Computed values

- L12 CrNi3 in Pm-3m, -1% uniaxial strain along [001]: GGA-PBEsol mean density of states in a window of roughly ±0.2 eV centred on EF 1.106 states/eV per atom, avg. Fermi velocity vF 2.099 10⁵ m/s, spin polarization near EF 79.64 %, maximum atom-resolved spin moment 2.007 μB, total energy per atom referenced to zero strain 0.687 meV/atom, longitudinal stress in uniaxial tension (+) or compression (−) -2.056 GPa
- AuPd2Sn2Sb in R-3m, at the lattice parameters of AuIn2Sn2Sb: HSE theoretical VBM–CBM gap 0.00 eV
- Ca2RuH6 in Fm-3m: GGA-PBEsol GH 43.97 GPa, Young's modulus E in the Hill approximation 106.4 GPa, c11 129.4 GPa, c12 26.97 GPa, c44 39.72 GPa
- Sn2In2STe4 in P-3m1: HSE theoretical VBM–CBM gap 0.00 eV
- Ge5Si in P2_1: PET-OMat-S (machine-learned potential) bulk modulus B 56 GPa
- 2H-CuAlO2 in P63/mmc, -3% uniaxial strain along [1-100]: PET-OMAD-S (machine-learned potential) lattice thermal conductivity (κxx + κyy + κzz)/3 at 300 K 52.14 W/(m K), lattice thermal conductivity perpendicular to the c axis at 300 K 53.40 W/(m K), lattice thermal conductivity in the c direction at 300 K 49.63 W/(m K), isotopically pure lattice thermal conductivity κ_pure at 300 K, averaged over x, y and z 52.81 W/(m K) [experiment: unstrained CuAlO2 (delafossite, R-3m): thermal conductivity 3.5 W/(m K) (298 K), thermal conductivity 3.5 W/(m K) (298 K, bulk material)]
- LiTlS in P3m1: r²SCAN (remark: without LO-TO splitting) highest Γ-point phonon frequency 373 cm⁻¹
- Cd2OTe in I-42d: LDA mean density of states in a window of roughly ±0.2 eV centred on EF 0.138 states/eV per atom
- SiSe in Cmc2_1: HSE theoretical direct band gap 1.185 eV
- ordered ZnSe0.5Te0.5 in I-42d: revTPSS (remark: doubtful: it includes the strain energy of another functional's geometry) formation enthalpy -0.49 eV atom⁻¹
- CaMg2NAs in P4/mmm: HSE photon energy at which the absorption coefficient reaches 10 μm⁻¹ 2.287 eV, optical reflectivity at a wavelength of 589 nm 28.35 %, refractive index at 589 nm 3.232, 589 nm extinction coefficient 0.364, refractive index at 193 nm 1.601, 193 nm extinction coefficient 2.186
- Ru2RhAl3 in Cmmm: PET-OMat-S (machine-learned potential) atomic volume 13.5 A^3/atom
- Sr2LaAgF8 in I4/mmm, at the lattice parameters of Ca2LaAgF8: RS-DDH theoretical direct band gap 7.891 eV
- Ti3Sn2S5Se5 in P3m1, pressurized to 8 GPa: rVV10 mean density of states in a window of roughly ±0.4 eV centred on EF 0.307 states/eV per atom
- TaNbGe in Fmmm, uniaxial strain ∥ [001]: -1%: GGA-PBEsol atomic volume 16.5 A^3/atom
- CuIn2SbSe2 in I-4m2: HSE formation enthalpy -0.42 eV atom⁻¹
- Ti2WIn in P4/mmm, uniaxial strain ∥ [110]: +1%: HSE03+SOC atomic volume 17.4 A^3/atom
- ordered Nb0.4Ta0.6 in C2/m: GGA-PBEsol Debye temperature from elastic constants 265.9 K
- SbNbO4 in Cmc2_1, -0.8% biaxial strain parallel to (001): HSE theoretical direct band gap 3.577 eV, total energy per atom referenced to zero strain 1.254 meV/atom, mean biaxial stress (tension positive) -1.803 GPa [experiment: unstrained SbNbO4 (Pna21): band gap 3.12 eV (powder)]
- La3Y3Li3Mg2Al in Imm2: r²SCAN atomic volume 28.3 A^3/atom
- Al3RhGa2 in Immm: r²SCAN mean density of states in a window of roughly ±0.2 eV centred on EF 0.226 states/eV per atom
- GaAlBP3 in C222_1: PET-MAD-S 1.6 (machine-learned potential) GH 71.59 GPa, Young's modulus E in the Hill approximation 173.6 GPa, Poisson's ratio (Voigt–Reuss–Hill average) 0.212, empirically predicted hardness HV 10.81 GPa, speed of sound (longitudinal, polycrystalline) 7.762 km s⁻¹, transverse wave speed cT in a polycrystalline solid 4.690 km s⁻¹
- Li2CdSnBr6 in R3, (10-10) plane strained biaxially by +1.5%, remaining dimensions unchanged: GGA-PBEsol total energy per atom referenced to zero strain 2.072 meV/atom, mean biaxial stress (tension positive) 0.802 GPa
- CuScSiTe4 in I-4: HSE formation enthalpy -0.51 eV atom⁻¹